LDA gives ordered In$_{0.25}$Ga$_{0.75}$Te$_{0.75}$S$_{0.25}$ [P3m1, no. 156] a calculated minimum direct band gap of 0.398 eV.
PET-OMat-S (machine-learned potential) predicts that ZnHfSb [P4/nmm] (remark: without LO-TO splitting) has a highest-frequency Γ mode without LO–TO splitting of 183 1/cm.